Computed values

formula, space group, case, method, remark, result
excess K atom in non-crystalline Ta₅₀Si₂₀N₃₀, -, "relaxed from the largest voids, mean over sites", PBEsol on r²SCAN geometries, not checked against measurements; a learned potential made the glass, solution energy relative to bulk K 3.18 eV
excess Au atom in non-crystalline HfSiO₄, -, "charge -1, Fermi level at mid-gap, mean over cells' lowest sites", HSE06 on r²SCAN geometries, not checked against measurements; a learned potential made the glass, solution energy relative to an isolated Au atom -0.25 eV
vanadium nitride (VN), P6̄m2, "zinc substituting for vanadium, rich limits set by the pure elements or spontaneous vacancies, ignoring other compounds", PBEsol on r²SCAN geometries, not checked against measurements; a structure wasn't relaxed in its final electronic state, "solution energy of Zn under V-rich conditions, relative to bulk Zn 4.86 eV; solution energy of Zn under N-rich conditions, relative to bulk Zn 2.10 eV"
tantalum diboride (TaB₂), P6/mmm, cadmium substituting for tantalum, PBEsol on r²SCAN geometries, not checked against measurements, solution energy of Cd relative to bulk Cd and bulk Ta 4.60 eV
RuTi, Pm-3m, Zr on Ti's site, optB86b-vdW on r²SCAN geometries, not checked against measurements, solution energy of Zr relative to bulk Zr and bulk Ti 0.56 eV
Mo3Si, Pm-3n, interstitial Pd, PBEsol on r²SCAN geometries, not checked against measurements, solution energy of Pd relative to bulk Pd 5.89 eV
tantalum hemicarbide (Ta₂C), P3̄m1, vanadium at an interstitial site, r2SCAN meta-GGA, not checked against measurements, solution energy of V relative to bulk V 5.69 eV
excess Co atom in non-crystalline Ge₂As₃Se₅, -, "charge +3, Fermi level at mid-gap, mean over cells' lowest sites", r²SCAN+rVV10 on r²SCAN geometries, not checked against measurements; a learned potential made the glass; the guest binds to a flaw of the glass in some cells; charge or spin leaves the guest in some cells, solution energy relative to bulk Co 1.99 eV; solution energy relative to an isolated Co atom -2.90 eV
dimolybdenum carbide (Mo₂C), Pbcn, beryllium at an interstitial site, PBEsol on r²SCAN geometries, not checked against measurements, solution energy of Be relative to bulk Be 1.72 eV
niobium diboride (NbB₂), P6/mmm, manganese at an interstitial site, optB86b-vdW on r²SCAN geometries, not checked against measurements; it pushes an atom of B off its site, solution energy of Mn relative to bulk Mn 5.55 eV
excess Co atom in non-crystalline Ga₂O₃, -, "charge +2, Fermi level at mid-gap, mean over cells' lowest sites", PBEsol on r²SCAN geometries, not checked against measurements; a learned potential made the glass; this method may prefer other sites, solution energy relative to bulk Co -0.75 eV; solution energy relative to an isolated Co atom -6.57 eV
ditungsten carbide (W₂C), P3̄1m, manganese at an interstitial site, RPBE on r²SCAN geometries, not checked against measurements, solution energy of Mn relative to bulk Mn 3.83 eV
WN, Pm-3m, "Be on N's site, rich limits set by the pure elements or spontaneous vacancies, ignoring other compounds", optB86b-vdW on r²SCAN geometries, not checked against measurements, "solution energy of Be under W-rich conditions, relative to bulk Be 0.93 eV; solution energy of Be under N-rich conditions, relative to bulk Be 2.02 eV"
IrSi, Pnma, "P trapped at a vacancy of Ir, P next to 5 Ir, one Si atom moved from its own site to a site of Ir, including the vacancy's formation, P taken from PH3 with release of H2, removed Ir referred to the pure element", PBEsol on rescaled r²SCAN geometries, not checked against measurements, solution energy E_sol excluding zero-point energy 1.90 eV; ZPE-corrected solution energy (ZPE from r2SCAN) 1.73 eV
TiTaN2, I41/amd, "V on Ti's site, an ordered alloy", PBEsol on r²SCAN geometries, not checked against measurements, solution energy of V relative to bulk V and bulk Ti 1.76 eV
rhodium silicide (RhSi), Pnma, "palladium substituting for rhodium, rich limits set by the pure elements or spontaneous vacancies, ignoring other compounds", PBEsol on r²SCAN geometries, not checked against measurements, "solution energy of Pd under Rh-rich conditions, relative to bulk Pd 0.45 eV; solution energy of Pd under Si-rich conditions, relative to bulk Pd -1.32 eV"
AlMo₃, Pm3̄n, vanadium substituting for molybdenum, optB86b-vdW on r²SCAN geometries, not checked against measurements, solution energy of V relative to bulk V and bulk Mo -0.15 eV
tantalum nitride (TaN), P6̄m2, "V_Ta–I complex, I next to 6 N and 8 Ta, including the vacancy's formation, I taken from I2 gas, removed Ta referred to the pure element", r²SCAN+rVV10 on rescaled r²SCAN geometries, not checked against measurements, solution energy E_sol excluding zero-point energy 9.07 eV; ZPE-corrected solution energy (ZPE from r2SCAN) 9.09 eV
molybdenum mononitride (MoN), Pnma, "V_N–Cl complex, Cl next to 6 Mo and 7 N, including the vacancy's formation, Cl taken from HCl with release of H2, removed N referred to the pure element", r²SCAN+rVV10 on rescaled r²SCAN geometries, "not checked against measurements; the defect's cell may have distorted, which slightly raises its energy", solution energy E_sol excluding zero-point energy 4.64 eV; ZPE-corrected solution energy (ZPE from r2SCAN) 4.66 eV
interstitial Au atom in fluorinated silicate glass (SiOF) containing 7% F, -, "charge +3, Fermi level at mid-gap, mean over cells' lowest sites", r2SCAN meta-GGA, not checked against measurements; the glass is a bond-switching model; charge or spin leaves the guest in some cells; an electronic state is unsure, solution energy relative to bulk Au 12.25 eV; solution energy relative to an isolated Au atom 8.83 eV
niobium trialuminide (NbAl₃), I4/mmm, "chlorine at an interstitial site, most stable site, Cl next to 5 Al and 1 Nb, Cl taken from HCl with release of H2", r2SCAN meta-GGA, not checked against measurements, solution energy E_sol excluding zero-point energy 6.16 eV; heat of solution with zero-point correction 6.17 eV
excess Ga atom in non-crystalline Mo₂C, -, "relaxed from the largest voids, mean over sites", r2SCAN meta-GGA, not checked against measurements; a learned potential made the glass, solution energy relative to bulk Ga 1.22 eV
niobium carbide (NbC), Fm3̄m, zinc at an interstitial site, RPBE on r²SCAN geometries, not checked against measurements; the ideal crystal is unstable in this method, solution energy of Zn relative to bulk Zn 7.09 eV
AlSc, Pm3̄m, "cadmium substituting for scandium, rich limits set by the pure elements or spontaneous vacancies, ignoring other compounds", optB86b-vdW on r²SCAN geometries, not checked against measurements, "solution energy of Cd under Sc-rich conditions, relative to bulk Cd 1.21 eV; solution energy of Cd under Al-rich conditions, relative to bulk Cd 0.26 eV"